* Sn3TeS2Se3 (space group P3m1, no. 156): r2SCAN+D3(BJ) volume 26.1 Å^3/atom
* InGa2Al2N5 (space group Imm2): PBEsol volume 11.7 Å^3/atom
* Zr2TiVN4 (space group I4/mmm, no. 139): r2SCAN (remark: not the ground state; doubtful) volume 11.0 Å^3/atom
* InGaAlAs3 (space group Cm, no. 8): AM05 volume 24.6 Å^3/atom